* cubic AgCu$_{4}$Zr (F-43m): DFT (PBEsol) shear modulus of elasticity 72 GPa, Young's modulus 187 GPa